Relaxed structures from a DFT study of these cases:
- C on O's site with added H near the interface of amorphous HfO2 on amorphous InGaZnO4
- C on O's site near the interface of amorphous HfO2 on amorphous InGaZnO4

They can include metastable forms and reference structures, such as a clean host or a free molecule. Learned potentials proposed many of the starting structures, and made any amorphous part.

A periodic cell (CGa20Hf40In20O159Zn20, charge +2), relaxed in r2SCAN:
260
Lattice="11 0 0 0 11 0 0 0 26.3517" pbc="T T T"
O 7.866 1.005 0.036
O 6.054 8.383 0.187
O 5.271 0.051 0.403
O 4.46 5.71 0.372
O 3.456 8.27 0.634
Ga 1.087 4.553 0.79
O 10.991 7.306 0.785
In 9.512 2.343 0.89
Zn 5.257 2.011 1.028
C 10.786 6.102 1.024
O 7.709 9.754 1.624
O 7.198 5.545 1.689
O 0.745 10.022 1.653
Zn 6.967 7.578 1.755
In 9.768 9.215 1.765
In 4.797 9.6 1.833
In 1.796 0.966 1.87
O 0.723 2.833 1.879
Zn 7.355 0.623 2.096
Ga 9.083 5.636 2.065
In 3.65 6.627 2.05
O 3.646 2.063 2.198
O 6.633 2.489 2.315
O 2.144 5.202 2.269
O 8.768 7.462 2.525
O 9.21 3.826 2.598
O 9.212 1.112 2.727
O 3.126 10.398 2.821
Zn 6.254 4.284 2.887
O 5.265 7.765 2.883
Zn 3.146 3.686 3
O 1.97 7.716 3.026
O 5.837 10.873 3.335
Ga 1.522 9.461 3.525
O 4.622 4.936 3.648
Zn 4.172 0.876 3.734
In 0.033 3.677 3.721
Zn 8.15 2.505 3.837
Ga 1.524 6.144 3.934
O 10.422 9.267 3.869
O 1.168 0.578 4.003
O 10.704 5.848 3.985
In 10.14 0.325 4.558
O 1.911 4.103 4.569
O 7.695 5.941 4.616
In 9.233 7.517 4.598
In 5.863 7.113 4.76
Ga 6.812 10.321 4.794
O 7.331 8.614 4.962
O 6.799 3.201 5.084
O 10.167 2.576 5.21
O 2.908 6.47 5.197
O 8.139 0.581 5.253
O 3.665 1.834 5.363
O 1.979 9.339 5.404
In 3.672 4.555 5.684
Ga 7.234 4.758 5.933
In 1.962 0.56 6.044
Zn 5.436 2.038 6.036
O 5.808 0.017 6.185
Ga 2.856 7.952 6.246
O 5.563 5.603 6.283
O 4.694 8.314 6.537
O 10.932 10.754 6.483
O 9.911 7.524 6.568
Ga 10.643 3.058 6.934
Zn 0.326 8.835 6.88
Ga 7.789 0.961 7.073
O 8.278 4.879 7.449
Ga 4.825 10.02 7.362
O 0.053 4.767 7.463
O 1.006 1.914 7.584
Ga 9.719 6.072 7.641
O 3.081 10.577 7.621
O 6.46 2.146 7.687
O 3.219 4.418 7.684
Zn 5.499 6.915 7.747
O 1.801 7.526 7.678
O 9.195 2.173 7.764
O 8.463 10.59 8.09
Zn 1.72 5.621 8.151
In 10.397 0.425 8.47
O 7.149 7.253 8.669
In 7.773 3.409 8.942
O 0.514 9.573 8.867
O 5.708 10.314 8.917
Zn 2.048 2.248 9.142
In 7.528 9.174 9.245
Ga 2.34 9.93 9.229
Ga 4.176 4.472 9.349
O 4.482 6.384 9.274
Zn 5.502 1.28 9.4
O 10.205 6.667 9.372
O 3.958 2.598 9.554
O 6.081 4.439 10.037
O 3.62 8.849 9.974
Ga 10.848 8.335 10.09
O 2.151 0.42 10.245
O 2.374 5.363 10.161
O 7.146 1.903 10.283
O 10.077 0.976 10.436
Ga 3.114 7.108 10.547
O 8.942 3.957 10.631
In 6.316 6.57 10.552
O 9.228 9.057 10.618
Ga 9.597 5.67 10.814
O 1.375 2.701 10.949
O 1.359 7.906 11.067
O 6.458 8.754 11.086
Ga 4.862 9.767 11.101
O 5.057 0.575 11.261
In 8.299 0.607 11.367
Zn 0.651 0.617 11.546
In 3.41 1.775 11.551
O 8.155 6.435 11.641
Zn 6.77 3.332 11.698
Ga 1.702 4.352 11.668
O 10.968 5.151 11.921
O 4.537 6.719 11.882
O 3.536 3.87 12.106
In 9.822 3.211 12.464
In 8.56 8.441 12.565
O 0.277 9.97 12.576
O 4.156 9.344 12.767
O 7.913 2.15 12.898
Ga 4.473 5.187 12.873
Ga 1.041 8.336 12.951
O 8.124 10.502 13.073
O 10.778 1.566 13.218
O 6.218 4.533 13.164
O 2.667 1.004 13.332
O 10.378 7.47 13.339
O 1.991 6.696 13.432
Zn 5.484 8.191 13.431
O 1.22 3.925 13.59
Zn 7.773 5.808 13.725
O 7.196 7.628 13.864
O 9.373 4.594 14.022
Zn 10.249 10.729 13.961
Hf 0.219 5.72 14.114
Zn 3.272 10.3 14.14
Hf 1.435 2.115 14.445
Hf 7.456 0.999 14.645
O 4.251 5.499 14.698
O 1.838 8.86 14.733
O 5.682 2.279 15.047
Hf 2.987 7.125 15.231
O 4.711 8.202 15.287
Hf 5.697 4.258 15.369
O 8.996 10.924 15.45
O 0.684 0.342 15.554
O 6.092 10.851 15.68
O 8.451 2.396 15.764
O 2.886 2.62 15.823
O 7.344 5.27 15.761
O 1.645 5.653 15.821
O 0.12 2.834 15.934
O 10.201 6.047 15.912
O 3.373 10.716 16.056
Hf 9.203 4.298 16.222
Hf 4.517 1.287 16.467
Hf 10.039 1.201 16.628
Hf 5.847 9.07 16.688
Hf 1.345 9.747 16.688
O 7.561 8.158 16.883
O 2.437 7.862 17.101
O 10.825 8.307 17.138
O 5.355 4.268 17.293
Hf 1.759 3.377 17.436
Hf 0.607 6.443 17.421
O 10.875 4.369 17.67
O 5.127 7.415 17.863
O 10.463 10.639 17.895
O 5.843 1.463 17.987
O 8.316 4.655 18.025
Hf 6.791 6.143 18.078
Hf 9.059 8.838 18.11
O 3.477 2.299 18.226
O 9.379 2.062 18.364
O 2.252 10.257 18.361
O 2.117 5.167 18.523
O 5.143 9.922 18.49
O 1.053 1.959 18.598
O 7.985 10.48 18.605
Hf 3.637 8.487 18.945
Hf 5.236 3.208 19.065
O 8.125 7.251 19.142
O 10.584 6.165 19.32
Hf 9.801 3.916 19.352
Hf 2.565 0.892 19.619
O 5.874 5.283 19.629
O 1.741 7.766 19.584
Hf 6.312 0.265 19.709
Hf 9.644 0.498 19.687
O 10.005 8.918 20.04
O 6.874 2.475 20.081
O 4.557 1.3 20.331
Hf 1.371 5.775 20.319
O 4.308 7.599 20.633
O 3.004 9.943 20.586
O 0.459 0.191 20.667
O 4.16 3.839 20.697
O 0.479 4.028 20.678
O 8.729 4.933 20.734
O 9.602 2.311 20.869
Hf 9.242 6.997 20.909
Hf 0.966 9.104 20.873
O 8.124 0.132 20.997
O 2.278 2.015 21.342
Hf 4.691 5.674 21.43
O 5.883 10.053 21.441
Hf 7.557 3.517 21.648
O 0.255 7.144 21.665
O 7.663 8.039 21.759
Hf 0.395 2.303 21.86
O 2.592 5.917 21.911
O 6.542 5.227 22.188
Hf 4.133 2.356 22.253
Hf 4.134 9.304 22.254
Hf 7.652 9.947 22.535
O 2.112 8.718 22.552
O 6.196 2.379 22.815
O 4.004 0.279 22.857
O 9.05 6.316 22.945
O 4.221 4.313 23.125
O 5.128 7.57 23.146
O 9.752 9.258 23.062
O 8.61 3.275 23.346
Hf 7.092 6.766 23.409
Hf 1.635 6.953 23.364
O 0.664 0.937 23.465
O 0.406 3.499 23.498
O 8.631 0.474 23.839
O 3.244 2.221 24.236
O 7.548 8.627 24.308
O 6.25 0.079 24.391
O 0.084 6.237 24.44
Hf 10.391 10.748 24.434
Hf 9.712 4.598 24.465
Hf 7.321 2.034 24.584
Hf 9.725 7.81 24.573
O 3.88 9.351 24.594
O 3.014 6.358 24.66
O 5.895 5.797 24.814
O 0.6 8.881 24.777
Hf 4.188 0.351 24.864
Hf 1.237 2.305 25.004
Hf 4.122 4.321 25.101
O 8.55 6.228 25.303
Hf 4.595 7.444 25.313
O 5.507 2.812 25.594
O 8.257 3.553 25.778
O 10.802 1.089 25.95
O 10.787 3.674 25.936
O 9.339 9.439 25.918
Hf 7.251 10.012 25.92
O 2.367 3.787 26.025
O 2.42 0.462 26.097
Zn 7.049 5.063 26.201
In 1.847 9.346 26.333

A periodic cell (CGa20Hf40In20O159Zn20, charge +3, net moment 1 μB), relaxed in r2SCAN:
260
Lattice="11 0 0 0 11 0 0 0 26.3517" pbc="T T T"
O 6.023 8.323 0.018
O 7.861 0.949 0.105
C 0.092 5.094 0.08
Ga 2.162 5.466 0.134
In 1.874 9.191 0.079
O 4.085 5.568 0.325
O 5.207 0.004 0.469
O 0.525 7.606 0.852
O 3.482 8.107 0.948
Zn 5.247 1.925 1.04
In 9.518 2.213 0.952
Zn 7.029 7.522 1.513
O 8.994 7.2 1.554
O 7.561 9.633 1.607
O 0.776 10.12 1.719
In 1.823 0.973 1.849
O 7.009 5.407 1.767
In 9.68 9.753 1.835
O 0.539 2.584 1.92
In 4.86 9.533 1.875
O 1.948 5.444 2.031
Zn 7.247 0.526 2.079
O 3.624 2.124 2.143
O 6.641 2.359 2.368
Ga 0.674 6.806 2.483
O 9.224 0.802 2.65
O 9.158 3.737 2.617
Ga 8.701 5.57 2.603
In 3.643 6.687 2.623
Zn 2.881 3.745 2.783
O 5.498 7.741 2.844
O 3.203 10.448 2.811
Zn 6.084 4.083 2.934
O 1.865 7.842 3.335
O 5.824 10.845 3.425
O 4.435 4.807 3.467
O 10.409 5.986 3.527
In 0.101 3.774 3.611
Ga 1.644 9.654 3.598
Zn 4.197 0.954 3.702
O 10.245 9.291 3.849
Zn 8.143 2.436 3.877
O 1.203 0.54 4.068
O 7.888 6.049 4.399
O 1.937 4.034 4.484
In 10.19 0.401 4.638
In 9.268 7.692 4.725
O 6.76 3.374 4.949
O 3.728 6.828 4.892
In 5.866 7.339 4.851
Ga 6.857 10.433 4.862
O 7.415 8.721 5.018
O 10.201 2.657 5.132
O 8.166 0.747 5.226
O 3.731 1.81 5.359
In 3.629 4.756 5.496
O 2.16 9.486 5.453
Ga 7.357 4.863 5.822
In 2.053 0.629 6.1
Zn 5.415 2.195 6.085
Ga 3.042 8.019 6.099
O 5.778 5.727 6.221
O 5.964 0.125 6.323
O 10.987 10.728 6.494
O 10.012 7.551 6.608
O 4.824 8.468 6.661
Ga 10.661 3.076 6.891
Zn 0.499 8.825 6.895
Ga 7.748 1.01 7.111
O 8.4 4.91 7.333
O 0.134 4.769 7.423
O 1.901 7.423 7.379
O 3.381 4.54 7.518
Ga 4.9 10.141 7.476
O 1.027 1.94 7.564
O 9.225 2.191 7.736
O 6.493 2.312 7.658
Ga 9.827 6.082 7.66
O 3.171 10.729 7.716
Zn 5.596 6.948 7.753
O 8.478 10.598 8.031
Zn 1.804 5.603 8.097
In 10.411 0.409 8.442
O 7.239 7.269 8.693
In 7.827 3.493 8.914
O 0.626 9.542 8.854
O 5.787 10.428 9.027
Zn 2.011 2.274 9.168
Ga 4.234 4.529 9.268
O 4.535 6.437 9.254
In 7.589 9.201 9.262
Ga 2.409 10.012 9.278
Zn 5.501 1.402 9.446
O 10.3 6.678 9.374
O 3.936 2.68 9.519
O 6.123 4.481 10.002
O 3.678 8.903 9.981
O 2.416 5.395 10.081
Ga 10.919 8.355 10.116
O 7.192 1.962 10.237
O 2.152 0.482 10.288
O 10.104 0.932 10.402
Ga 3.17 7.145 10.54
O 9.029 3.985 10.581
In 6.347 6.605 10.568
O 9.285 9.044 10.607
Ga 9.637 5.706 10.813
O 1.345 2.763 10.941
O 1.426 7.909 11.091
O 6.502 8.781 11.086
Ga 4.934 9.845 11.111
O 5.06 0.675 11.297
In 8.314 0.66 11.35
Zn 0.648 0.604 11.572
In 3.389 1.844 11.577
Ga 1.707 4.415 11.629
O 8.184 6.442 11.639
Zn 6.772 3.351 11.687
O 0.008 5.212 11.924
O 4.55 6.745 11.875
O 3.5 3.927 12.116
In 9.858 3.233 12.453
In 8.579 8.45 12.56
O 0.274 9.937 12.563
O 4.223 9.409 12.774
O 7.916 2.174 12.871
Ga 4.465 5.227 12.884
Ga 1.054 8.316 12.98
O 8.084 10.512 13.019
O 10.759 1.548 13.192
O 6.195 4.535 13.15
O 2.63 1.008 13.32
O 10.388 7.468 13.361
O 2.007 6.671 13.467
Zn 5.505 8.24 13.475
O 1.172 3.903 13.594
Zn 7.765 5.806 13.732
O 7.208 7.633 13.852
Zn 10.236 10.713 13.935
O 9.372 4.601 13.998
Hf 0.219 5.706 14.136
Zn 3.264 10.309 14.136
Hf 1.412 2.108 14.46
Hf 7.407 0.97 14.609
O 4.249 5.494 14.715
O 1.839 8.838 14.746
O 5.636 2.246 15.041
Hf 2.982 7.103 15.274
O 4.691 8.197 15.309
Hf 5.678 4.223 15.365
O 8.946 10.882 15.392
O 0.642 0.314 15.516
O 8.407 2.364 15.714
O 7.327 5.226 15.723
O 6.071 10.826 15.707
O 2.858 2.602 15.845
O 0.074 2.802 15.938
O 1.647 5.621 15.87
O 10.194 6.009 15.925
O 3.332 10.717 16.044
Hf 9.179 4.265 16.208
Hf 4.494 1.254 16.485
Hf 9.977 1.159 16.569
Hf 5.823 9.036 16.737
Hf 1.284 9.729 16.681
O 7.497 8.04 16.899
O 2.388 7.843 17.143
O 10.788 8.258 17.132
O 5.357 4.262 17.306
Hf 1.741 3.368 17.464
Hf 0.58 6.411 17.453
O 10.861 4.339 17.68
O 10.445 10.602 17.823
O 5.067 7.379 17.892
O 5.817 1.453 18.024
O 8.292 4.592 17.99
Hf 6.719 6.081 18.086
Hf 9.009 8.764 18.097
O 9.301 1.983 18.31
O 3.438 2.267 18.256
O 2.224 10.256 18.329
O 5.078 9.889 18.505
O 7.919 10.402 18.539
O 2.081 5.137 18.611
O 0.996 2.003 18.663
Hf 3.522 8.473 18.952
Hf 5.189 3.196 19.089
O 8.072 7.18 19.162
Hf 9.796 3.774 19.322
O 10.552 6.12 19.344
Hf 9.644 0.424 19.632
Hf 2.501 0.841 19.634
Hf 6.286 0.221 19.702
O 5.816 5.243 19.674
O 1.639 7.763 19.68
O 9.922 8.928 19.973
O 6.782 2.487 20.168
O 4.512 1.219 20.381
Hf 1.325 5.78 20.395
O 0.509 0.17 20.582
O 8.602 4.777 20.575
O 2.987 9.893 20.56
O 4.117 3.788 20.748
O 4.248 7.558 20.661
O 9.709 2.176 20.775
O 0.384 4.054 20.822
O 8.069 0.169 20.903
Hf 9.17 6.741 20.861
Hf 0.771 9.143 20.97
O 2.236 1.977 21.395
O 5.954 9.908 21.431
Hf 4.576 5.64 21.499
Hf 7.383 3.603 21.699
O 0.07 7.096 21.744
Hf 0.358 2.268 21.904
O 7.808 7.858 21.859
O 2.476 5.998 22.052
Hf 4.153 9.187 22.132
Hf 4.11 2.226 22.245
O 6.386 5.285 22.283
Hf 7.89 9.809 22.385
O 2.029 8.769 22.585
O 10.042 9.669 22.561
O 8.828 5.723 22.842
O 3.984 0.088 22.886
O 6.102 2.4 22.919
O 4.085 4.27 23.142
O 8.588 2.997 23.203
O 5.002 7.523 23.317
Hf 1.369 7.098 23.406
O 0.723 0.858 23.489
Hf 7.152 6.772 23.581
O 0.283 3.403 23.652
O 8.523 0.199 23.991
Hf 9.57 4.51 24.223
O 7.478 8.735 24.184
O 3.389 2.082 24.282
Hf 10.431 10.531 24.332
O 6.115 0.177 24.524
O 10.88 6.174 24.523
Hf 7.352 1.899 24.557
O 0.477 8.742 24.841
Hf 4.108 0.181 24.899
O 5.833 5.694 24.944
O 3.609 9.237 24.945
Hf 1.312 2.143 25.041
O 2.547 6.597 24.985
Hf 4.304 4.063 25.054
O 8.403 6.194 25.29
Hf 4.486 7.338 25.432
O 5.728 2.838 25.733
O 8.398 3.464 25.678
O 10.696 1.188 25.832
Hf 7.235 10.002 25.819
O 2.424 3.72 25.858
Hf 9.975 7.413 25.936
O 9.335 9.416 26.018
O 2.315 0.479 26.093
O 10.828 3.946 26.143
Zn 7.114 4.873 26.265

A periodic cell (CGa20Hf40In20O159Zn20, charge +3, net moment 1 μB), relaxed in r2SCAN:
260
Lattice="11 0 0 0 11 0 0 0 26.3517" pbc="T T T"
O 6.055 8.309 0.013
O 10.491 4.333 0.077
O 0.067 1.688 0.165
In 1.867 9.256 0.345
O 5.299 10.958 0.341
C 0.196 5.263 0.376
O 3.507 8.008 0.721
O 3.915 5.026 0.773
Zn 5.263 1.909 0.977
In 9.181 2.363 0.986
Ga 2.08 4.616 1.084
O 0.343 7.962 1.268
Zn 7.104 7.446 1.399
O 8.978 7.061 1.529
O 7.643 9.671 1.512
In 1.726 1.249 1.653
In 4.971 9.406 1.691
O 6.994 5.299 1.824
In 9.728 9.777 1.785
O 0.738 10.396 1.824
Zn 7.285 0.492 2.134
O 6.865 2.379 2.089
O 3.732 1.881 2.193
O 1.421 3.265 2.276
In 4.021 6.322 2.419
O 3.204 10.241 2.414
O 1.982 5.865 2.54
O 9.252 0.965 2.674
O 9.375 3.826 2.662
Ga 8.688 5.576 2.679
O 5.613 7.668 2.746
Ga 0.742 7.151 2.874
Zn 6.129 3.9 2.976
O 5.901 10.704 3.379
Zn 3.098 3.123 3.607
Ga 1.798 9.964 3.578
Zn 4.172 0.537 3.687
O 4.496 4.575 3.666
O 10.387 6.148 3.693
In 0.268 4.129 3.833
O 9.799 9.443 3.839
O 1.248 0.744 4.043
Zn 8.453 2.517 3.999
O 1.334 8.293 4.169
O 7.845 6.083 4.416
In 10.24 0.383 4.626
O 3.737 6.962 4.622
In 5.822 7.439 4.836
In 9.211 7.742 4.805
O 6.891 3.353 4.895
Ga 6.939 10.441 4.867
O 1.956 4.028 5
O 3.797 1.84 5.149
O 10.244 2.771 5.124
O 3.003 10.02 5.134
O 7.365 8.726 5.202
O 8.233 0.755 5.266
In 3.657 5.059 5.614
Ga 2.904 8.242 5.684
Ga 7.297 4.9 5.806
Zn 5.479 2.207 5.94
In 2.138 0.778 6.11
O 5.944 0.175 6.242
O 5.719 5.782 6.205
O 0.17 10.667 6.434
O 4.74 8.45 6.603
O 9.873 7.611 6.719
Ga 10.656 3.158 6.907
Zn 0.406 8.776 6.982
Ga 7.74 1.033 7.12
O 1.905 7.527 7.057
O 8.324 4.919 7.335
Ga 4.852 10.141 7.35
O 0.064 4.861 7.477
O 1 1.98 7.565
O 6.469 2.341 7.6
O 3.353 4.671 7.601
O 9.231 2.217 7.725
Ga 9.697 6.124 7.738
O 3.168 10.819 7.741
Zn 5.505 7.044 7.763
Zn 1.764 5.733 8.031
O 8.518 10.61 7.992
In 10.44 0.435 8.399
O 7.211 7.275 8.668
In 7.779 3.5 8.907
O 0.616 9.546 8.877
O 5.78 10.434 8.896
Zn 1.974 2.33 9.181
In 7.554 9.223 9.204
Ga 4.188 4.58 9.319
O 4.527 6.494 9.312
Ga 2.407 10.065 9.271
Zn 5.454 1.389 9.385
O 10.263 6.729 9.422
O 3.902 2.712 9.514
O 6.089 4.495 10.029
O 3.637 8.938 10.007
O 2.373 5.468 10.093
O 7.155 1.945 10.195
Ga 10.878 8.416 10.182
O 2.095 0.522 10.283
O 10.088 0.942 10.368
O 8.982 4.006 10.579
In 6.332 6.632 10.564
Ga 3.149 7.184 10.593
O 9.225 9.097 10.611
Ga 9.605 5.723 10.837
O 1.307 2.81 10.946
O 6.472 8.812 11.05
O 1.393 7.936 11.124
Ga 4.905 9.851 11.13
O 5.008 0.678 11.23
In 8.297 0.656 11.316
Zn 0.606 0.604 11.568
In 3.356 1.865 11.563
Ga 1.681 4.46 11.632
Zn 6.753 3.357 11.672
O 8.151 6.464 11.653
O 10.968 5.213 11.944
O 4.539 6.776 11.925
O 3.481 3.958 12.089
In 9.829 3.234 12.444
O 0.216 9.927 12.548
In 8.536 8.47 12.564
O 7.888 2.172 12.841
O 4.219 9.436 12.797
Ga 4.459 5.228 12.893
Ga 1.015 8.316 13.002
O 8.029 10.528 13.001
O 10.728 1.543 13.182
O 6.18 4.529 13.166
O 2.604 1.012 13.306
O 10.348 7.471 13.377
O 1.975 6.66 13.463
Zn 5.47 8.224 13.484
O 1.149 3.903 13.605
Zn 7.739 5.812 13.753
O 7.183 7.641 13.866
Zn 10.208 10.708 13.938
O 9.342 4.591 14.005
Hf 0.185 5.706 14.149
Zn 3.227 10.316 14.142
Hf 1.377 2.104 14.451
Hf 7.367 0.954 14.591
O 4.223 5.472 14.726
O 1.818 8.832 14.74
O 5.603 2.229 15.035
Hf 2.959 7.087 15.268
O 4.673 8.172 15.318
Hf 5.656 4.206 15.375
O 8.9 10.853 15.38
O 0.605 0.28 15.513
O 8.375 2.34 15.702
O 7.304 5.212 15.743
O 6.038 10.805 15.701
O 2.824 2.575 15.84
O 0.039 2.755 15.937
O 1.619 5.62 15.86
O 10.167 5.991 15.941
O 3.289 10.694 16.057
Hf 9.162 4.237 16.207
Hf 4.46 1.231 16.482
Hf 9.935 1.122 16.559
Hf 5.811 9.011 16.738
Hf 1.276 9.711 16.694
O 7.489 8.026 16.904
O 2.387 7.829 17.138
O 10.787 8.231 17.142
O 5.329 4.234 17.317
Hf 1.715 3.314 17.472
Hf 0.582 6.38 17.468
O 10.851 4.306 17.654
O 10.423 10.579 17.838
O 5.068 7.358 17.905
O 5.786 1.42 18.009
O 8.285 4.562 17.995
Hf 6.724 6.056 18.1
Hf 9.006 8.727 18.102
O 3.402 2.218 18.25
O 9.295 1.973 18.301
O 2.194 10.234 18.362
O 5.065 9.87 18.51
O 2.08 5.066 18.582
O 7.918 10.377 18.559
O 0.963 1.987 18.728
Hf 3.528 8.44 18.968
Hf 5.152 3.17 19.091
O 8.094 7.135 19.154
Hf 9.8 3.782 19.316
O 10.571 6.023 19.352
Hf 9.616 0.423 19.625
Hf 6.26 0.214 19.686
Hf 2.459 0.813 19.673
O 5.832 5.219 19.697
O 1.652 7.674 19.655
O 9.951 8.773 19.967
O 6.772 2.425 20.111
O 4.472 1.215 20.354
Hf 1.369 5.687 20.407
O 0.423 0.108 20.642
O 8.61 4.775 20.582
O 2.917 9.849 20.607
O 4.081 3.787 20.733
O 4.244 7.554 20.661
O 9.619 2.186 20.785
O 8.07 0.101 20.921
O 0.377 3.991 20.871
Hf 9.232 6.734 20.871
Hf 0.79 9.03 20.967
O 5.904 9.886 21.437
O 2.165 1.919 21.462
Hf 4.655 5.65 21.53
Hf 7.455 3.493 21.652
O 0.169 6.96 21.744
O 7.777 7.788 21.839
Hf 0.273 2.222 21.933
O 2.552 5.912 22.015
Hf 4.095 2.258 22.224
Hf 4.096 9.166 22.2
O 6.468 5.147 22.329
Hf 7.731 9.749 22.374
O 10.056 9.341 22.53
O 2.008 8.663 22.626
O 3.966 0.151 22.805
O 6.125 2.315 22.811
O 8.929 5.721 22.86
O 4.145 4.222 23.146
O 5.1 7.339 23.134
O 8.622 2.963 23.223
Hf 1.497 6.926 23.473
O 0.489 0.751 23.574
Hf 7.201 6.691 23.551
O 0.263 3.324 23.737
O 8.589 0.061 23.935
O 7.394 8.663 24.154
Hf 10.419 10.184 24.184
O 3.343 2.077 24.261
Hf 9.595 4.517 24.275
O 6.182 0.131 24.376
Hf 7.314 1.887 24.49
O 3.918 9.216 24.498
O 10.975 6.121 24.579
Hf 4.178 0.193 24.8
O 2.92 6.262 24.768
Hf 1.327 2.013 24.994
O 0.653 8.585 25.009
Hf 4.107 4.132 25.088
O 5.737 5.705 25.097
Hf 4.497 7.405 25.225
O 8.449 6.185 25.3
O 5.618 2.813 25.609
O 8.306 3.463 25.65
Hf 7.285 9.989 25.748
O 2.248 3.575 25.892
O 9.384 9.317 25.933
O 2.347 0.284 25.966
Hf 10.105 7.319 26.043
O 7.942 0.917 26.309
Zn 7.056 4.863 26.293
